tetragonal potassium azide, -1% uniaxial strain along [100]
functional: GW (G₀W₀@HSE06)
theoretical smallest direct gap: 7.757 eV